Relaxed structures from a DFT study of interstitial H near the interface of nitrided SiO2 on 4H-SiC(11-20)

They can include metastable forms and reference structures, such as a clean host or a free molecule. Learned potentials proposed many of the starting structures, and made any amorphous part.

A periodic cell (C68H5N12O60Si107, charge -1), relaxed in HSE06:
252
Lattice="10.6618 0 0 0 10.0772 0 0.2082 1.0451 27.3764" pbc="T T T"
Si 2.632 0.169 0.622
C 2.721 2.13 0.582
Si 8.011 0.404 0.748
Si 0.947 2.882 0.66
Si 9.951 5.387 0.699
Si 6.199 7.815 0.734
C 6.301 9.689 0.72
Si 6.261 2.852 0.807
Si 4.59 5.282 0.803
Si 0.938 7.842 0.791
N 7.846 2.151 0.929
N 0.874 4.643 0.866
N 6.211 4.602 0.917
N 4.628 7.034 0.924
N 10.014 7.135 0.915
N 1.005 9.604 0.868
C 0.037 2.126 2.145
C 8.933 4.667 2.134
C 3.619 9.656 2.14
Si 0.075 0.237 2.189
Si 5.375 0.261 2.219
Si 3.579 2.743 2.221
Si 8.908 2.776 2.195
C 3.58 4.639 2.234
Si 1.817 5.271 2.219
Si 7.164 5.281 2.217
C 1.878 7.151 2.23
C 7.208 7.169 2.165
Si 3.649 7.749 2.226
Si 8.983 7.796 2.198
C 8.962 9.699 2.167
C 5.342 2.143 2.261
Si 2.718 0.216 3.725
Si 8.068 0.248 3.748
C 2.689 2.115 3.737
Si 0.915 2.75 3.736
Si 9.822 5.282 3.741
Si 6.3 7.796 3.747
C 0.938 9.685 3.749
C 6.286 9.689 3.738
C 8.061 2.15 3.76
Si 6.27 2.766 3.779
C 0.934 4.643 3.753
C 6.285 4.659 3.769
Si 4.495 5.272 3.777
C 4.52 7.173 3.775
C 9.832 7.183 3.757
Si 0.958 7.792 3.767
Si 0.058 0.238 5.294
Si 5.392 0.238 5.284
C 0.046 2.13 5.279
C 5.378 2.133 5.295
Si 3.597 2.749 5.287
Si 8.937 2.763 5.302
C 3.604 4.639 5.295
C 8.941 4.652 5.28
Si 1.826 5.27 5.292
Si 7.168 5.281 5.304
C 1.843 7.168 5.29
C 7.177 7.176 5.28
Si 3.62 7.794 5.301
Si 8.951 7.798 5.296
C 3.613 9.684 5.269
C 8.944 9.688 5.282
C 2.713 2.13 6.822
C 8.046 2.141 6.831
Si 0.936 2.756 6.824
Si 6.271 2.763 6.832
C 0.94 4.643 6.812
C 6.279 4.65 6.829
Si 4.504 5.274 6.833
Si 9.827 5.277 6.842
C 4.506 7.171 6.828
C 9.837 7.173 6.819
Si 0.95 7.79 6.829
Si 6.28 7.797 6.82
C 0.946 9.68 6.827
C 6.277 9.686 6.813
Si 2.719 10.314 6.822
Si 8.053 10.325 6.825
C 10.707 2.121 8.349
Si 1.836 5.262 8.349
C 1.841 7.163 8.349
C 7.17 7.174 8.342
C 5.378 2.133 8.351
Si 3.603 2.758 8.368
Si 8.939 2.775 8.376
C 3.612 4.645 8.351
C 8.952 4.657 8.381
Si 7.18 5.278 8.371
Si 3.613 7.792 8.367
Si 8.943 7.8 8.351
C 3.61 9.683 8.354
C 8.94 9.688 8.35
Si 5.386 10.318 8.351
Si 10.715 10.314 8.371
C 0.97 4.59 9.836
C 2.717 2.123 9.906
C 8.036 2.127 9.898
Si 0.938 2.738 9.888
Si 6.264 2.765 9.887
C 6.258 4.651 9.887
Si 4.482 5.276 9.902
C 4.512 7.175 9.895
C 9.831 7.195 9.866
Si 0.954 7.796 9.889
Si 6.286 7.795 9.881
C 0.949 9.686 9.914
C 6.277 9.685 9.875
Si 2.726 10.313 9.906
Si 8.053 10.318 9.893
Si 9.884 5.298 9.992
C 10.702 2.124 11.43
C 5.377 2.15 11.412
Si 3.584 2.78 11.448
C 8.868 4.597 11.437
C 3.586 4.666 11.426
Si 1.725 5.285 11.419
Si 7.138 5.272 11.428
H 10.724 5.879 11.41
C 1.868 7.195 11.405
C 7.176 7.175 11.403
Si 3.636 7.799 11.441
Si 8.965 7.803 11.417
C 3.619 9.695 11.445
C 8.936 9.695 11.434
Si 5.398 10.328 11.405
Si 8.907 2.736 11.454
Si 10.716 10.308 11.469
Si 9.897 5.309 12.848
C 6.294 9.69 12.941
C 2.669 2.135 13.026
C 8.013 2.12 13.031
Si 0.893 2.71 13.006
Si 6.249 2.773 12.964
C 0.949 4.574 13.016
C 6.253 4.661 13.005
Si 4.466 5.285 12.973
C 4.557 7.169 13.004
C 9.88 7.199 12.963
Si 0.997 7.791 12.958
Si 6.321 7.791 12.958
Si 2.708 10.335 12.987
Si 8.07 10.301 13.003
C 0.952 9.68 13.072
N 5.221 2.138 14.239
N 2.017 7.098 14.221
N 10.567 1.996 14.31
N 3.5 4.625 14.308
N 7.32 7.141 14.258
N 9.001 9.587 14.346
Si 5.342 10.456 14.349
Si 3.643 2.876 14.445
Si 1.882 5.358 14.4
Si 7.26 5.379 14.431
Si 8.93 7.822 14.422
Si 8.995 2.787 14.508
C 9.01 4.681 14.502
Si 3.585 7.816 14.456
C 3.65 9.682 14.463
Si 10.588 10.332 14.548
H 3.138 10.04 15.364
O 6.326 10.12 15.58
O 0.92 5.182 15.73
O 9.629 7.118 15.739
H 8.419 2.29 15.778
O 6.474 4.946 15.787
Si 9.974 5.507 15.871
O 4.166 7.331 15.899
O 3.153 2.525 15.983
O 0.432 9.912 16.079
O 4.162 4.685 17.113
Si 5.743 5.055 17.195
Si 6.376 10.014 17.154
Si 3.341 3.326 17.389
O 9.543 5.075 17.384
Si 4.628 7.593 17.414
O 5.125 9.115 17.626
O 7.75 9.336 17.598
Si 0.526 9.977 17.703
O 6.405 1.405 17.78
O 5.829 6.565 17.754
O 0.415 1.443 18.139
O 1.914 3.579 18.078
O 6.409 4.003 18.222
O 1.935 9.415 18.27
O 4.222 2.513 18.492
O 3.426 7.331 18.463
O 10.063 9.172 18.565
Si 5.827 2.577 18.692
Si 0.95 2.677 19.005
Si 9.872 5.034 18.953
Si 8.514 9.296 19.007
O 0.435 6.042 19.314
Si 2.736 8.497 19.334
O 10.319 3.55 19.415
O 7.895 8.038 19.808
O 8.622 5.504 19.884
O 8.252 10.599 19.946
O 3.925 9.309 20.067
O 6.302 2.353 20.207
O 1.795 2.198 20.296
O 1.788 7.892 20.503
Si 0.658 6.776 20.738
Si 8.436 6.865 20.757
Si 7.192 1.227 20.949
O 9.901 7.391 21.233
O 6.126 10.177 21.445
Si 4.548 9.79 21.467
O 3.725 1.043 21.832
Si 2.341 1.852 21.757
O 1.028 5.705 21.902
O 7.468 6.621 22.02
O 8.037 1.983 22.112
O 1.17 0.993 22.486
O 4.312 8.604 22.539
O 2.665 3.169 22.645
O 9.673 4.123 22.665
Si 8.313 3.285 23.041
O 6.996 4.233 22.95
Si 0.177 5.16 23.17
Si 6.843 5.813 23.289
O 5.309 6.328 23.55
Si 4.939 7.901 23.844
O 10.186 6.371 23.989
O 6.391 8.542 24.074
Si 1.019 10.859 24.081
Si 2.322 3.401 24.208
O 1.206 4.548 24.244
O 1.899 9.603 24.538
O 10.132 10.739 24.451
O 8.564 2.785 24.566
O 7.697 6 24.661
O 1.648 2.072 24.828
O 7.56 10.524 25.026
O 3.597 3.755 25.113
Si 9.102 6.667 25.128
O 3.996 8.24 25.128
O 8.884 8.264 25.061
Si 8.885 1.341 25.205
Si 7.43 8.938 25.216
Si 2.842 9.184 25.781
Si 4.042 3.996 26.646
O 9.539 6.134 26.59
O 6.905 8.409 26.639
O 3.385 10.497 26.627
O 9.155 1.334 26.788
H 0.421 3.62 26.796
O 1.884 8.379 26.803
O 5.592 3.476 26.851
O 4.116 5.621 26.867
H 5.97 11.08 27.207

A periodic cell (C136H9N24O120Si214, charge +1), relaxed in HSE06:
503
Lattice="10.6618 10.0772 0 -10.6618 10.0772 0 0.2082 1.0451 27.3764" pbc="T T T"
Si -8.032 10.246 0.614
Si 2.631 10.246 0.614
C -7.941 12.207 0.581
C 2.721 12.207 0.581
Si 0.948 2.881 0.655
Si -0.711 5.387 0.694
Si -4.465 7.815 0.726
Si 6.197 7.815 0.727
C -4.361 9.689 0.717
C 6.301 9.689 0.719
Si -2.65 10.481 0.739
Si 8.011 10.481 0.74
Si 0.948 12.959 0.654
Si -0.712 15.464 0.692
Si 4.588 5.282 0.797
Si 0.938 7.842 0.787
Si -4.401 12.929 0.801
Si 6.261 12.929 0.801
Si 4.589 15.36 0.797
Si 0.936 17.92 0.786
N -4.453 4.602 0.918
N 0.872 4.642 0.872
N -6.033 7.033 0.927
N 4.628 7.033 0.929
N -0.646 7.134 0.919
N -9.657 9.604 0.871
N 1.006 9.603 0.872
N -2.817 12.227 0.931
N 7.845 12.227 0.932
N -4.453 14.679 0.918
N 0.872 14.719 0.87
N -0.648 17.211 0.918
C 0.037 2.127 2.147
C -1.729 4.667 2.136
C -7.045 9.657 2.14
C 3.618 9.656 2.141
C 0.037 12.204 2.147
C -1.73 14.744 2.134
Si 0.073 0.237 2.184
Si -1.754 2.776 2.189
C 3.579 4.639 2.236
Si -3.499 5.282 2.21
Si 1.817 5.271 2.216
C -3.455 7.169 2.165
C 1.877 7.151 2.234
C 7.206 7.17 2.165
Si -7.015 7.75 2.219
Si 3.648 7.75 2.221
Si -1.68 7.797 2.191
C -1.7 9.699 2.166
C 8.961 9.699 2.167
Si -5.289 10.339 2.211
Si 0.074 10.315 2.183
Si 5.374 10.339 2.212
Si -7.083 12.819 2.214
Si 3.578 12.819 2.214
Si -1.754 12.853 2.188
C 3.579 14.716 2.235
Si 1.816 15.349 2.214
Si -3.499 15.36 2.21
C 1.876 17.229 2.232
Si -1.681 17.874 2.192
C -5.32 12.221 2.261
C 5.342 12.221 2.261
Si 0.915 2.75 3.73
Si -0.842 5.281 3.731
Si -4.364 7.796 3.736
Si 6.299 7.796 3.739
C -4.376 9.689 3.737
C 6.285 9.689 3.738
Si -7.945 10.294 3.716
Si -2.595 10.325 3.737
Si 2.718 10.294 3.717
Si 8.067 10.324 3.74
C -7.973 12.193 3.738
C 2.689 12.192 3.738
Si 0.915 12.828 3.729
Si -0.842 15.359 3.73
C 0.932 4.643 3.76
C -4.379 4.659 3.77
Si 4.493 5.273 3.77
C -6.143 7.173 3.776
C -0.83 7.182 3.759
C 4.519 7.173 3.778
Si 0.958 7.792 3.761
C -9.725 9.685 3.751
C 0.937 9.685 3.751
C -2.601 12.226 3.761
C 8.06 12.226 3.762
Si -4.393 12.843 3.77
Si 6.269 12.842 3.771
C -4.379 14.736 3.77
C 0.932 14.72 3.758
Si 4.493 15.35 3.769
C -0.831 17.259 3.759
Si 0.956 17.869 3.76
Si 0.057 0.238 5.287
C 0.047 2.132 5.283
Si -1.725 2.759 5.294
C -1.725 4.649 5.28
C 3.602 4.639 5.298
Si -3.499 5.282 5.293
Si 1.826 5.271 5.289
C -3.485 7.176 5.28
C 1.843 7.169 5.296
C 7.176 7.176 5.282
Si -7.044 7.795 5.292
Si -1.713 7.8 5.285
Si 3.62 7.795 5.295
C -7.05 9.685 5.269
C -1.718 9.687 5.281
C 3.613 9.684 5.271
C 8.943 9.688 5.283
Si -5.271 10.316 5.272
Si 0.058 10.316 5.286
Si 5.392 10.315 5.276
C -5.284 12.21 5.295
C 0.047 12.209 5.282
C 5.378 12.209 5.295
Si -7.065 12.826 5.278
Si -1.725 12.839 5.292
Si 3.597 12.826 5.278
C -1.725 14.727 5.278
C 3.602 14.715 5.296
Si 1.825 15.349 5.287
Si -3.498 15.36 5.294
C 1.842 17.246 5.293
Si -1.713 17.876 5.288
Si 0.938 2.755 6.818
C -4.39 4.648 6.829
C 0.94 4.644 6.829
Si -0.832 5.277 6.814
Si 4.496 5.275 6.826
C -6.158 7.171 6.83
C -0.823 7.172 6.822
C 4.504 7.171 6.834
Si -4.385 7.799 6.805
Si 0.952 7.796 6.821
Si 6.28 7.798 6.813
C -9.716 9.684 6.83
C -4.386 9.687 6.813
C 0.946 9.684 6.831
C 6.276 9.686 6.816
Si -7.943 10.316 6.812
Si -2.611 10.322 6.811
Si 2.722 10.316 6.814
Si 8.053 10.318 6.818
C -7.948 12.209 6.824
C -2.617 12.214 6.831
C 2.714 12.208 6.824
C 8.045 12.213 6.832
Si -4.394 12.838 6.822
Si 0.939 12.833 6.816
Si 6.268 12.835 6.823
C -4.39 14.726 6.83
C 0.94 14.721 6.826
Si -0.832 15.357 6.815
Si 4.494 15.352 6.824
C -0.825 17.25 6.822
Si 0.949 17.872 6.819
C -3.492 7.173 8.341
C 7.173 7.173 8.345
Si -1.72 7.8 8.332
Si -5.281 10.322 8.339
Si 5.388 10.318 8.346
C 0.05 2.132 8.36
Si -1.726 2.753 8.364
C -1.726 4.645 8.357
C 3.605 4.647 8.363
Si -3.501 5.278 8.353
Si 1.831 5.275 8.357
C 1.839 7.171 8.359
Si -7.053 7.797 8.355
Si 3.618 7.798 8.363
C -7.054 9.687 8.356
C -1.718 9.687 8.354
C 3.61 9.687 8.36
C 8.945 9.685 8.357
Si 0.058 10.319 8.365
C -5.284 12.214 8.354
C 0.05 12.209 8.358
C 5.378 12.211 8.354
Si -7.06 12.835 8.361
Si -1.725 12.838 8.361
Si 3.603 12.834 8.361
C -1.723 14.724 8.356
C 3.605 14.722 8.36
Si -3.497 15.358 8.356
Si 1.829 15.352 8.354
C 1.839 17.247 8.35
Si -1.713 17.872 8.351
Si 0.058 20.391 8.368
Si 0.932 2.749 9.898
C -4.389 4.648 9.892
C 0.937 4.646 9.898
Si -0.842 5.263 9.889
Si 4.501 5.279 9.89
C -6.159 7.174 9.894
C -0.832 7.176 9.887
C 4.514 7.176 9.901
Si -4.398 7.803 9.853
Si 0.966 7.805 9.882
Si 6.292 7.798 9.877
C -9.713 9.682 9.918
C -4.386 9.689 9.871
C 0.949 9.685 9.921
C 6.28 9.686 9.876
Si -7.94 10.314 9.9
Si -2.617 10.334 9.872
Si 2.73 10.317 9.903
Si 8.058 10.313 9.892
C -7.951 12.211 9.911
C -2.62 12.217 9.903
C 2.712 12.21 9.91
C 8.042 12.209 9.906
Si -4.399 12.842 9.882
Si 0.934 12.829 9.895
Si 6.265 12.834 9.883
C -4.388 14.728 9.894
C 0.939 14.716 9.892
Si -0.836 15.35 9.891
Si 4.496 15.354 9.887
C -0.819 17.244 9.882
Si 0.957 17.868 9.882
Si -1.814 7.864 11.318
C 0.044 2.124 11.435
C -1.738 4.635 11.444
C 3.623 4.654 11.429
Si -3.517 5.27 11.426
Si 1.843 5.256 11.424
C -3.515 7.175 11.395
C 1.854 7.177 11.424
C 7.185 7.179 11.403
Si -7.033 7.796 11.438
Si 3.648 7.798 11.443
C -7.048 9.692 11.445
C -1.727 9.706 11.428
C 8.945 9.688 11.433
Si -5.268 10.325 11.4
Si 5.406 10.321 11.406
C -5.279 12.223 11.414
C 0.042 12.199 11.434
C 5.383 12.222 11.414
Si -7.068 12.837 11.45
Si 3.594 12.84 11.448
C -1.735 14.715 11.437
C 3.621 14.731 11.425
Si 1.834 15.341 11.418
Si -3.507 15.361 11.428
C 1.853 17.247 11.403
Si -1.691 17.872 11.413
Si -1.742 2.729 11.453
C 3.617 9.694 11.45
Si 0.066 10.308 11.467
Si -1.74 12.824 11.452
Si 0.06 20.378 11.469
H -0.319 7.001 11.873
C -0.711 7.113 12.902
C -4.366 9.69 12.939
C 6.302 9.689 12.944
Si -0.815 15.358 12.946
C -0.765 17.243 12.94
Si 0.898 2.698 13.003
C 0.943 4.609 12.973
Si -0.815 5.193 12.971
Si 4.491 5.284 12.985
C -6.107 7.168 13.004
C 4.567 7.168 13.007
Si -4.357 7.801 12.954
Si 1.097 7.815 13.017
Si 6.334 7.793 12.959
Si -7.95 10.33 12.993
Si -2.6 10.311 12.992
Si 2.726 10.342 12.998
Si 8.08 10.289 12.999
C -7.989 12.213 13.031
C -2.641 12.204 13.028
C 2.669 12.22 13.031
C 8.021 12.197 13.031
Si -4.411 12.846 12.967
Si 0.893 12.797 12.997
Si 6.251 12.839 12.966
C -4.39 14.734 13.006
C 0.932 14.697 12.962
C 6.267 14.734 13.003
Si 4.478 15.362 12.983
Si 1.001 17.861 12.956
C 0.963 9.678 13.082
C 0.957 19.749 13.069
N -3.305 7.128 14.214
N -5.434 12.211 14.24
N 5.226 12.217 14.241
N 2.02 17.177 14.217
N -0.085 1.992 14.312
N 3.502 4.617 14.296
N 2.055 7.095 14.26
N -1.633 9.563 14.297
N 9.02 9.572 14.333
N -0.089 12.076 14.305
N 3.492 14.7 14.293
N -3.326 17.211 14.252
Si -3.417 5.368 14.445
Si 1.903 5.354 14.404
Si -1.741 7.837 14.392
Si -5.311 10.453 14.363
Si 5.361 10.457 14.364
Si 1.883 15.445 14.392
Si -1.716 17.888 14.417
Si -1.668 2.738 14.529
C -1.663 4.648 14.547
Si -7.074 7.818 14.468
Si 3.635 7.821 14.485
C -7.007 9.683 14.468
C 3.663 9.686 14.472
Si -1.667 12.846 14.523
Si -7.011 12.942 14.46
Si 3.647 12.951 14.46
C -1.659 14.744 14.533
Si -3.414 15.458 14.453
Si -0.052 10.338 14.564
Si -0.055 20.394 14.561
H -7.516 10.039 15.372
H 3.158 10.04 15.38
O -0.959 7.111 15.62
O -4.306 10.108 15.57
O 6.35 10.115 15.58
O 0.928 5.146 15.71
O 0.921 15.233 15.706
O -1.011 17.186 15.724
O -4.196 4.969 15.793
H -2.242 12.34 15.787
H 8.417 12.329 15.799
O -4.198 15.025 15.795
Si -0.664 5.5 15.891
O -6.483 7.317 15.891
O 4.218 7.33 15.91
Si -0.675 15.58 15.904
O -7.505 12.604 15.987
O 3.155 12.603 15.986
O 0.425 9.908 16.081
O 0.447 19.978 16.079
O 4.162 4.683 17.109
O 4.161 14.758 17.103
Si -4.283 10.013 17.157
Si 6.401 10.022 17.164
Si -4.919 15.129 17.219
Si 5.736 15.138 17.217
O -1.121 5.142 17.39
Si -6.042 7.596 17.418
Si 4.654 7.599 17.443
Si -7.319 13.403 17.407
Si 3.344 13.4 17.405
O -1.109 15.148 17.397
O -5.55 9.123 17.594
O 5.149 9.123 17.629
O -2.914 9.327 17.6
O 7.776 9.347 17.596
Si 0.528 9.977 17.721
Si 0.538 20.054 17.717
O -4.836 6.574 17.756
O 5.845 6.559 17.774
O -4.264 11.488 17.756
O 6.417 11.502 17.754
O 0.414 1.45 18.114
O 1.909 3.581 18.07
O 0.417 11.524 18.127
O 1.913 13.652 18.077
O -4.248 14.07 18.224
O 6.416 14.084 18.221
O -8.709 9.43 18.275
O 1.939 9.41 18.263
O 3.408 17.408 18.444
O 3.431 7.339 18.459
O -6.438 12.588 18.499
O 4.235 12.59 18.493
O -0.605 9.165 18.555
O -0.584 19.242 18.566
Si -4.831 12.645 18.702
Si 5.841 12.653 18.699
Si 0.941 2.677 19.001
Si -0.791 5.05 18.974
Si -2.151 9.293 19.018
Si 8.529 9.293 19.018
Si 0.952 12.748 19.016
Si -0.786 15.107 18.98
O 0.44 6.043 19.325
Si -7.92 8.495 19.343
Si 2.741 8.501 19.345
O 0.438 16.115 19.322
O -0.363 3.549 19.377
O -0.343 13.617 19.418
O -2.772 8.034 19.809
O -2.763 18.108 19.797
O -2.046 5.511 19.89
O -2.41 10.6 19.943
O 8.264 10.597 19.949
O -2.044 15.578 19.89
O -6.707 9.277 20.06
O 3.933 9.311 20.063
O -4.356 12.417 20.207
O 6.32 12.423 20.203
O -8.886 12.278 20.292
O 1.804 12.259 20.291
O 1.789 7.897 20.504
O 1.787 17.973 20.502
Si 0.659 16.855 20.749
Si 0.66 6.782 20.753
Si -2.23 6.871 20.774
Si -2.228 16.942 20.765
Si -3.465 11.298 20.963
Si 7.204 11.298 20.96
O -0.761 7.4 21.233
O -0.762 17.472 21.231
O 6.134 10.17 21.441
Si -6.108 9.782 21.468
Si 4.555 9.789 21.471
O -4.53 10.169 21.451
O -6.94 11.116 21.792
O 3.736 11.123 21.828
Si -8.325 11.924 21.751
Si 2.347 11.922 21.76
O 1.028 5.708 21.909
O 1.029 15.784 21.908
O -3.196 6.624 22.031
O -3.199 16.701 22.022
O -2.618 12.059 22.115
O 8.044 12.057 22.117
O -6.356 8.608 22.547
O 4.312 8.602 22.537
O -9.488 11.059 22.481
O 1.178 11.059 22.483
O -7.996 13.238 22.639
O 2.661 13.246 22.64
O -0.985 4.12 22.662
O -0.985 14.199 22.665
O -3.663 14.309 22.946
O 6.999 14.308 22.95
Si -2.345 3.285 23.046
Si -2.345 13.364 23.045
Si 0.179 5.155 23.177
Si 0.18 15.235 23.177
Si -3.823 5.808 23.297
Si -3.822 15.887 23.291
O -5.357 6.324 23.553
O 5.307 6.325 23.552
Si -5.725 7.898 23.848
Si 4.939 7.898 23.843
O -0.476 6.364 23.994
O -0.474 16.447 23.992
O -4.272 8.539 24.074
O 6.39 8.542 24.072
Si -9.643 10.852 24.077
Si 1.019 10.854 24.078
Si 2.324 3.392 24.202
O 1.21 4.54 24.245
Si 2.322 13.473 24.204
O 1.208 14.622 24.249
O -0.53 10.738 24.446
O 10.133 10.736 24.449
O -8.764 9.595 24.538
O 1.895 9.596 24.541
O -2.097 12.863 24.57
O 8.569 12.863 24.57
O -2.969 5.996 24.669
O -2.967 16.075 24.662
O -9.01 12.14 24.823
O 1.651 12.143 24.824
O -3.102 10.522 25.032
O 7.56 10.524 25.033
Si -1.563 6.664 25.127
O -6.663 8.235 25.136
O 3.998 8.237 25.13
O -1.777 8.262 25.063
O -7.062 13.825 25.109
O 3.599 13.826 25.109
Si -1.562 16.743 25.125
O -1.778 18.341 25.065
Si -3.231 8.935 25.213
Si 7.43 8.937 25.213
Si -1.775 11.417 25.202
Si 8.888 11.416 25.203
Si -7.82 9.179 25.778
Si 2.843 9.179 25.778
O -1.126 6.131 26.593
O -3.754 8.404 26.639
O 6.904 8.405 26.638
O -7.278 10.492 26.629
O 3.385 10.492 26.629
Si -6.619 14.071 26.638
Si 4.043 14.071 26.638
O -1.127 16.209 26.591
H 0.416 3.619 26.796
O 1.89 8.374 26.809
O -1.502 11.41 26.788
O 9.16 11.411 26.79
H 0.416 13.695 26.795
O 1.886 18.452 26.807
O 4.113 5.618 26.868
O -5.07 13.551 26.852
O 5.592 13.55 26.852
O 4.114 15.695 26.868
H -4.691 11.079 27.203
H 5.97 11.08 27.204
